formula  case  functional  remark  result
W(110) with adsorbed H2Se and no other surface species or termination layer  coverage 0.88 per nm², intact  rev-vdW-DF2  the same calculation in r2SCAN+rVV10 missed its lab check; at best metastable, as a reacted form is lower in r2SCAN+rVV10  energy of adsorption, negative when adsorption is favorable -1.04 eV
CO adsorbed on Si(111), with one H on each top Si atom  coverage 0.87 per nm², intact  ωB97M-V//r2SCAN+rVV10  not checked against measurements  energy of adsorption, negative when adsorption is favorable -0.08 eV
Et2O adsorbed on α-cristobalite SiO2(101) with 4.9 single silanols per nm²  coverage 0.61 per nm², intact  RPBE-D3//r2SCAN+rVV10  the same calculation in r2SCAN+rVV10 missed its lab check  energy of adsorption, negative when adsorption is favorable -0.72 eV
SiH3(NMe2) adsorbed on bare anatase TiO2(101)  coverage 0.86 per nm², intact  ωB97M-V//r2SCAN+rVV10  not checked against measurements  energy of adsorption, negative when adsorption is favorable -1.23 eV
Rh(111) with adsorbed ZrCl4 and no other surface species or termination layer  coverage 1.01 per nm², intact  r2SCAN+rVV10  this method missed its lab check  energy of adsorption, negative when adsorption is favorable -2.87 eV
BI3 on Mo(321)  -  RPBE//rev-vdW-DF2  the same calculation in rev-vdW-DF2 missed its lab check; an adsorbate has partly split; some starts fell apart, so it may be short-lived  E_ad (negative = bound) -0.75 eV; formation energy w.r.t. HI(g) + BH3(g) + H2(g) -2.21 eV
AlCl3 adsorption on diamond(100)-(2 × 1) with both dimer atoms each bearing one H  coverage 0.99 per nm², intact  RPA+rSE@PBEsol//r2SCAN+rVV10  not checked against measurements; counts from the monomer, though the vapour can be largely dimers  energy of adsorption, negative when adsorption is favorable -0.43 eV
CH3CHCH2 adsorbed on N-terminated ε-TaN(10-11)  -  optB88-vdW//rev-vdW-DF2  the same calculation in rev-vdW-DF2 missed its lab check  E_ad (negative = bound) -2.04 eV; energy of formation from CH4(g) and H2(g) 0.76 eV
adsorbed Si2H6 on tetragonal MoSi2(112) (Si termination, 12.1 O/nm² preadsorbed)  1.24 nm² cell  rev-vdW-DF2  this method missed its lab check on clean surfaces; the surface itself rearranges; the layer has a lower arrangement that the search missed; may include a further rebuilding of the surface  E_ad (negative = bound) -0.62 eV
adsorbed CH4 on clean Cu2O(111)  coverage 0.81 per nm², intact  rev-vdW-DF2//r2SCAN+rVV10  distant slab atoms move, so it may depend on the cell's size; the surface is metastable, as it has a lower form  energy of adsorption, negative when adsorption is favorable -0.24 eV
ZrCp(NMe2)3 adsorbed on AlN(0001), with NH2 on three in four of the top Al atoms and NH3 on the rest  coverage 1.00 per nm², intact  ωB97M-V//r2SCAN+rVV10  not checked against measurements; the slab has an unscreened polarization field  energy of adsorption, negative when adsorption is favorable -0.92 eV
SiH2(NEt2)2 adsorbed on hydroxylated monoclinic ZrO2(-111), with 4.5 bridging OH per nm²  coverage 0.75 per nm², intact  RPBE-D3//r2SCAN+rVV10  not checked against measurements; a bond of the surface opens  energy of adsorption, negative when adsorption is favorable -1.49 eV